{"compound": "CsKAuP", "space_group": "P21/m", "method": "PBEsol", "remark": "doubtful", "m_e* [m0]": 0.33}
{"compound": "orthorhombic ordered Sn0.25Ge0.125Si0.625", "space_group": "Cmm2", "method": "r2SCAN", "m_e* [m0]": 0.32}
{"compound": "tetragonal In2CuAgS4", "space_group": "I-42m", "method": "HSE06", "m_e* [m0]": 0.15}
{"compound": "monoclinic ordered Sn0.25Ge0.75Se2", "space_group": "C2", "method": "PBEsol+D3(BJ)", "m_e* [m0]": 0.24}
{"compound": "rhombohedral Cd3Mg2S2Se3", "space_group": "R3m", "method": "PBEsol", "m_e* [m0]": 0.13}
{"compound": "NaCuAl2O4", "space_group": "R-3m", "system": "1 + 1 superlattice", "method": "PBEsol+U", "m_e* [m0]": 0.43}
{"compound": "trigonal WGa2Ba3O9", "space_group": "P-3m1", "method": "PBEsol", "remark": "doubtful", "m_e* [m0]": 1.43}
{"compound": "Li3PO4", "space_group": "P-3m1", "method": "r2SCAN", "m_e* [m0]": 0.66}
{"compound": "tetragonal ScYO2S", "space_group": "P4mm", "method": "LMBJ", "m_e* [m0]": 0.83}
{"compound": "monoclinic CdAuI3", "space_group": "C2/m", "method": "vdW-DF2", "m_e* [m0]": 0.17}
{"compound": "rhombohedral ZnMg6S2Se5", "space_group": "R3m", "method": "r2SCAN", "m_e* [m0]": 0.22}
{"compound": "tetragonal Nb2YLaO8", "space_group": "I-4", "method": "PBEsol", "remark": "doubtful", "m_e* [m0]": 2.92}